Co2Pt intermetallic [C2/m], spins up-up-down-down by r2SCAN+SOC → net magnetic moment μ 0.00 μ_B/atom